Calculated properties

We ran DFT-r2SCAN on orthorhombic AlV₃C (Cmcm, no. 63) and found that its Bader volume averaged over V sites is 11.3 Å3, its Bader volume averaged over Al sites is 16.0 Å3 and its Bader volume averaged over C sites is 10.9 Å3.